DFT results

| formula | symmetry | functional | remark | result |
|---|---|---|---|---|
| tetragonal yttrium cobalt platinum silicide (Y$_{2}$CoPt$_{3}$Si$_{4}$) | P$\bar{4}$m2, tetragonal | r²SCAN+SOC | - | m$_{L}$(Co) with spins along the c direction 0.037 Bohr magnetons; orbital moment μ$_{L}$ of Co for spins parallel to the a axis 0.048 Bohr magnetons |
| D024 HfPt$_{3}$ | P6$_{3}$/mmc, hexagonal | r²SCAN+SOC | The undoped crystal's own electrons and holes change the coefficient by 10 μV/K or more up to 10²⁰ per cm³ at 300 K, up to 10²¹ at 600 K and up to 10²¹ at 900 K, and the second set's often at heavier doping and lower temperature too. Those values, of which some even have their sign reversed, hang on the overlap, and on giving electrons and holes the same relaxation time | thermoelectric power of the undoped crystal at 600 K -9 uV/K |
| rhombohedral bismuth scandium sulfide (BiScS$_{3}$) | R3c, rhombohedral | HSE06+SOC | - | thermopower of the undoped material at 900 K assuming DOS-proportional scattering -266 uV/K |
| Ir | P42/mnm | r2SCAN meta-GGA | - | principal EFG component V$_{zz}$ at the Ir site 3.10 ×10²¹ V/m²; (V$_{xx}$ − V$_{yy}$)/V$_{zz}$ at the Ir site 0.28; magnitude of the Ir quadrupole coupling constant 61.2 MHz; position of the highest-frequency peak in the iridium NQR spectrum 31.0 MHz |